intermetallic MnCoAl2 (space group I4/mmm) | r2SCAN | highest magnetic moment on any atom 3.12 Bohr magnetons | net magnetization 0.00 T | magnitude of the spin polarisation P at the Fermi energy 0.00 % | energy of the lowest non-ferromagnetic order relative to the ferromagnetic state -50 meV per magnetic atom